First-principles data

crystal  symmetry  system  functional  remark  result
gas-phase dissociative electron attachment e⁻ + InMe(vinyl) → In(vinyl)⁻ + CH3  -  -  CCSD(T)//ωB97X-D3(BJ)  not checked against measurements  thermochemical threshold energy at 0 K 0.76 eV
a-In–Ga–Zn–O with cation ratio In:Ga:Zn = 5:1:6  -  Zn atom (bonded to 4 O at 1.89 to 2.00 Å), quenched structure 4, no defects  r²SCAN  such values missed their lab check; a learned potential made the glass  quadrupole coupling C_Q of ⁶⁷Zn -13.7 MHz; field-gradient asymmetry η 0.64
gas-phase oxidative addition Ir(MeCp) + NH3 → IrH(MeCp)(NH2)  -  -  transition-state theory with Eckart tunneling on ωB97M-V//ωB97X-D3(BJ)  this method missed its lab check on rates; in ωB97M-V at 300 °C it's limited by collisions, so only an upper bound; needs a change of spin, so may be far slower; overstated, as the saddle lies below the reactants; may be far slower at low pressure; strong spin-orbit coupling is left out  log10 of the rate constant in cm³ molecule⁻¹ s⁻¹ (100 °C, triplet path, high-pressure limit) -9.3; log10 of the rate constant in cm³ molecule⁻¹ s⁻¹ (200 °C, triplet path, high-pressure limit) -9.2; log10 of the rate constant in cm³ molecule⁻¹ s⁻¹ (300 °C, triplet path, high-pressure limit) -9.2; log10 of the rate constant in cm³ molecule⁻¹ s⁻¹ (400 °C, triplet path, high-pressure limit) -9.2
an O vacancy with added 2 H near the interface of amorphous SiO2 on amorphous InGaZnO4  -  1.6 Å into the amorphous SiO2 from interface 1  HSE06  one site in one model; the passivant doesn't stay bonded at the defect; includes a wider rearrangement of the stack; its depth differs with its charge; not checked against measurements  passivation reaction energy (negative if exothermic) exchanging atoms with H2 molecules (Fermi level at mid-gap of amorphous InGaZnO4) -3.14 eV
free pair of neutral potassium and selenium atoms  -  lowest-lying state found, unrestricted orbitals  scalar-relativistic r²SCAN  -  expectation value of S² (0.2 Å apart) 0.75; expectation value of S² (0.25 Å apart) 0.75; expectation value of S² (0.3 Å apart) 0.75; expectation value of S² (0.35 Å apart) 0.75; expectation value of S² (0.4 Å apart) 0.75; expectation value of S² (0.45 Å apart) 3.76
a 4-layer stack of H-MoTe2 in AbA BcB CaC BcB stacking  -  sites lettered from the bottom, anions in capitals  rev-vdW-DF2  not checked against measurements  spacing between the facing atomic planes of layers 1 and 2 (from the bottom) 3.439 Å; spacing between the facing atomic planes of layers 2 and 3 (from the bottom) 3.442 Å; spacing between the facing atomic planes of layers 3 and 4 (from the bottom) 3.440 Å
a-In–Ga–Zn–O with cation ratio In:Ga:Zn = 3:1:2  -  O atom (bonded to 2 In and 2 Zn; 2.68 Å from the defect) at interstitial H (charge +1; as a hydroxyl; nearest metals Zn at 2.3 Å, Zn at 2.3 Å, Zn at 2.5 Å, In at 2.6 Å and In at 2.7 Å)  HSE06 on r²SCAN geometries  such values missed their lab check; a learned potential made the glass; the sign means little, as η is near 1  quadrupole coupling C_Q of ¹⁷O -2.00 MHz
H⁺ fragment ion production via e⁻ + SiHFI → SiFI + H⁺ + 2e⁻ in the gas phase  -  -  r²SCAN-D4//ωB97X-D3(BJ)  not checked against measurements  thermochemical threshold energy at 0 K 15.76 eV
monoclinic arsenic triselenide  -  substitutional Ge on the As site (Ge_As), 4e position, CN = 3 (Se), average neighbour distance 2.42 Å  HSE06  a further charge may be stable; not checked against measurements  highest stable charge 1 e; lowest stable charge -1 e
amorphous Ga2O3  -  Ga atom (with a share of the trapped electrons; neighbours O at 1.90, 1.94 and 1.99 Å; nearest metal Ga at 2.46 Å; 1.87 Å from the defect) at an O vacancy (charge 0; the missing O was bonded to 3 Ga; nearest metals Ga at 1.7 Å, Ga at 1.9 Å, Ga at 3.1 Å, Ga at 3.2 Å and Ga at 3.7 Å)  r²SCAN ΔSCF  not checked against measurements; a learned potential made the glass; includes a lasting rearrangement of the glass  core-level Ga 2p binding-energy shift (relative to its element's mean in the defect-free film) -0.45 eV
hafnium monosilicide (HfSi)  Pnma, #62  Si vacancy (V_Si)  r²SCAN  not checked against measurements  migration volume (along b) 1.1 Å³; Vineyard attempt frequency (along b) 5.9 THz; magnitude of the saddle's imaginary frequency (along b) 5.1 THz
clean (100) surface of TiN  -  O atom (bonded to S, and to Ti of the surface) of intact adsorbed MeSO3H, surface coverage 0.86 nm⁻²  r²SCAN ΔSCF on r²SCAN+rVV10 geometries  not checked against measurements; at best metastable, as a reacted form is lower  core-level O 1s binding-energy shift (relative to O bonded to S in gaseous MeSO3H, after adding the adsorbate-free surface's work function) -1.50 eV; initial-state part of the O 1s shift (relative to O bonded to S in gaseous MeSO3H, after adding the adsorbate-free surface's work function) 1.11 eV; final-state (screening) part of the O 1s shift (relative to O bonded to S in gaseous MeSO3H, after adding the adsorbate-free surface's work function) -2.61 eV